Crystal	System	Theory	Remark	Result
SiH4* → SiH3* + H* on Si-terminated CoSi2(111) with 2.7 Cp nm⁻² preadsorbed	simulation cell of 1.49 nm² in the surface plane	RPBE//rev-vdW-DF2	not checked against measurements; the search may have missed a lower arrangement of the layer	surface reaction energy ΔE, each adsorbate in its own cell -0.44 eV
the reaction Rh(acac)(cod)* + O* → Rh(CH3C(O)CHC(CH2)O)(cod)* + OH* on Rh(100)	acac: acetylacetonate, cod: 1,5-cyclooctadiene	RPBE//rev-vdW-DF2	this method puts whole depositions too far uphill; a bond is so stretched that an adsorbate may be little more than its pieces	surface reaction energy ΔE, each adsorbate in its own cell -0.50 eV
the reaction CuI* → Cu* + I* on Al-terminated θ-CuAl2(001) precovered with 6.8 CH3 per nm²	1.46 nm² cell	RPBE//rev-vdW-DF2	this method puts whole depositions too far uphill; the surface itself rearranges; the layer rearranges into a higher form than its reference, and a lower one may exist; an adsorbed atom has sunk below the surface	surface reaction energy ΔE, each adsorbate in its own cell 0.17 eV
CH3OH* → CH3O* + H* on Si/Ti-terminated Ti5Si3(0001)	-	RPBE//rev-vdW-DF2	not checked against measurements; the program warned about an electronic state	surface reaction energy ΔE, each adsorbate in its own cell -2.48 eV
amorphous SnO2	reaction Sn-O + NH3 → Sn-NH2 + H-O of one molecule with one Sn-O bond, lowest found in a search over such bonds	PBE0-D3(BJ) on r2SCAN+rVV10 geometries	the same calculation in r2SCAN+rVV10 missed its lab check on reaction energies; a learned potential made the glass; the search is unsure in glasses with a metal	E(product) − E(empty glass) − E(free molecule) -1.02 eV
reaction CH* → C* + H* on Al/Cu-terminated η2-CuAl(001) (axes b < c < a)	-	optB88-vdW//rev-vdW-DF2	not checked against measurements	surface reaction energy ΔE, each adsorbate in its own cell 0.73 eV
SiH2Cl2(ad) → SiHCl2(ad) + H(ad) on Co/Si-terminated CoSi(100) precovered with 8.5 × 10¹⁴ Cl atoms/cm²	simulation cell of 1.17 nm² in the surface plane	optB88-vdW//rev-vdW-DF2	not checked against measurements; the surface itself rearranges; it may split as it lands	surface reaction energy ΔE, each adsorbate in its own cell 1.16 eV
glassy Si2N2O	reaction Si-N + CH3OH → Si-OCH3 + H-N of one molecule with one Si-N bond, one typical 1.75 Å Si–N bond, bonded neighbours: 1 O and 3 N for the target Si, 3 Si for the outgoing N, whose back-bonds lie at 87° and 134° to the bond	rev-vdW-DF2 on r2SCAN+rVV10 geometries	the same calculation in r2SCAN+rVV10 missed its lab check on reaction energies; a learned potential made the glass; other bonds change too; the attacked bond doesn't fully break	E(product) − E(empty glass) − E(free molecule) 1.78 eV
F loss from SiH2F2* to give SiH2F* and F* on the Si-terminated (210) facet of HfSi (axis convention b < c < a)	-	optB88-vdW//rev-vdW-DF2	not checked against measurements	surface reaction energy ΔE, each adsorbate in its own cell -0.07 eV
slab of Ge(111) whose top-layer atoms are each capped with one H	etch step (*Ge)SiBr3 → *GeBr + SiBr2(g) (SiBr2 leaving), periodic slab with a lateral area of 1.25 nm²	RPBE//r2SCAN+rVV10	r2SCAN+rVV10 missed its lab check on desorption	net energy change of the reaction ending in isolated products 1.00 eV; desorption energy E_des of the volatile product -0.08 eV
non-crystalline Si3N4 with surface concentrations [NH2] = 4.3 nm⁻² and [NH] = 4.3 nm⁻²	etch step (*N)2SiF2 + HCl(g) → (*N)SiClF2 + *NH (HCl breaking the Si-N back bond; once the site has reacted with 1 HF), at the silicon atom that originally has 1.59 and 1.60 Å Si-F bonds and 1.71 and 1.73 Å Si-N bonds, losing the 1.71 Å bond, 1.16 nm² per cell	RPBE//r2SCAN+rVV10	not checked against measurements; its edge-sharing tetrahedra may be unusually reactive; one patch of a glass that a learned potential made; one site of one small amorphous model; the surface is metastable, as it has a lower form	reaction energy from separated reactants to product 0.18 eV
Si(100)-(2×1) surface with every surface dimer terminated by one Br per atom	etch step (*Si)2SiBr2 + Br(g) → (*Si)SiBr3 + *Si• (Br• breaking the Si-Si back bond; once the site has reacted with 1 Br2), lateral cell area of 1.18 nm²	HSE06-D3(BJ)//r2SCAN+rVV10 with a ωB97M-V cluster correction	not checked against measurements; includes the strain of a crowded layer; one ligand starts as a bridge to another atom; other bonds change too; without the halogen atom's spin-orbit coupling	reaction energy from the separated reactants to the product -1.36 eV